1. shorted Hf₀.₅Zr₀.₅O₂ FeCAP (Pca21 phase, (001) orientation) with RuAl(110) on both sides, 8 cation planes thick, ordered alloy, CsCl-type RuAl strained to fit the film, abrupt single-domain model, polarization counted from cubic fluorite, with 1/2 O removed for each outermost cation at its top interface, at the top electrode: r²SCAN+rVV10 (remark: this method missed its lab check; includes any change in the interface's bonding) ΔΦB for electrons (P away from electrode − P toward electrode) -0.21 eV, λ_eff of the electrode/film interface -0.016 angstrom
2. SiO₂ on Si₀.₅Ge₀.₅(001) coherently strained to Si, Si dangling bond (backed by two Si and one Ge, a centre of the Pb family) near the interface, 0.9 Å into the Si0.5Ge0.5 from interface 1, total charge 0, reaction: Si-F + H2O → Si-OH + HF: r²SCAN + transition-state theory with a kT/h prefactor (remark: one path at one site in one model; the reactants have a lower arrangement; not checked against measurements) log10 of the zero-point-energy-corrected forward reaction frequency in Hz (s⁻¹) at 125 °C 2.8, log10 of the zero-point-energy-corrected forward reaction frequency in Hz (s⁻¹) at 400 °C 7.2
3. amorphous In-Zn-O with In:Zn = 2:1, O atom (bonded to 2 In and 2 Zn; 3.05 Å from the defect) at interstitial H (charge -1; as H on metal; nearest metals In at 1.9 Å, In at 1.9 Å, In at 2.5 Å, In at 3.1 Å and In at 3.4 Å): LAK on r²SCAN geometries (remark: such values missed their lab check; a learned potential made the glass; the structure isn't a minimum in HSE06; usually not the lowest form at this charge; includes a lasting rearrangement of the glass; the sign means little, as η is near 1) C_Q(¹⁷O) 1.51 MHz
4. one Co adatom on the Cu(100) surface biaxially compressed by 3%: transition-state theory on r²SCAN+rVV10 (remark: not checked against measurements; the prefactor is assumed, and may be tenfold off) surface exchange rate per path for the adatom at 25 °C 6.5e-08 s⁻¹, surface exchange rate per path for the adatom at 100 °C 0.00060 s⁻¹, surface exchange rate per path for the adatom at 250 °C 20 s⁻¹, surface exchange rate per path for the adatom at 400 °C 6400 s⁻¹
5. non-crystalline In–Ga–Zn oxide with [In]:[Ga]:[Zn] = 1:1:2, O atom (bonded to 1 In, 1 Ga and 1 Zn; 2.95 Å from the defect) at an O vacancy (charge +2; the missing O was bonded to 2 In, 1 Ga and 1 Zn; nearest metals In at 2.3 Å, Zn at 2.5 Å, Ga at 2.8 Å, In at 2.8 Å and Ga at 3.0 Å): HSE06 on r²SCAN geometries (remark: such values missed their lab check; a learned potential made the glass) C_Q(¹⁷O) 4.63 MHz
6. •C(C)_3 defect near the interface of SiO₂ on diamond(111), 0.7 Å into the diamond from interface 1, total charge 0, reaction: C• + H2O → C-OH + H: LC-ωPBE + transition-state theory with a kT/h prefactor (remark: one path at one site in one model; not checked against measurements) log10 of the zero-point-energy-corrected forward reaction frequency in Hz (s⁻¹) at 125 °C -28.0, log10 of the zero-point-energy-corrected forward reaction frequency in Hz (s⁻¹) at 400 °C -11.0, log10(k_rev/s⁻¹) with zero-point energy correction at 125 °C -1.1, log10(k_rev/s⁻¹) with zero-point energy correction at 400 °C 4.8
7. α-alumina (R-3c, no. 167), Zr–Hf complex (Zr_Al–Hf_Al), charge +1, spin 1/2, about C3 symmetry, nucleus: Zr with 6 O at 2.02 to 2.18 Å, part of the defect and with the most spin: PBEsol on HSE06 geometries (remark: hardly checked against measurements for such a metal; the orbital term is left out, and may be large; the isotropic part lacks core polarization) ⁹¹Zr anisotropic hyperfine coupling constant b (A∥ = a + 2b) -13.0 MHz
8. amorphous Ga-Zn-O with Ga:Zn = 1:1, Ga atom (with a share of the trapped electrons; neighbours O at 1.91, 1.92 and 1.99 Å; nearest metal Zn at 2.53 Å; 1.58 Å from the defect) at an O vacancy with one H 2.5 Å away (charge -1; as H on metal; the missing O was bonded to 1 Ga and 2 Zn; the metals nearest to the vacant site are Ga at 1.6 Å, Zn at 1.7 Å, Zn at 2.2 Å, Ga at 2.9 Å and Ga at 3.3 Å): LAK on r²SCAN geometries (remark: such values missed their lab check; a learned potential made the glass; metals trap two of the electrons) ⁷¹Ga NMR quadrupolar coupling parameter C_Q 39.2 MHz, quadrupole asymmetry parameter η 0.51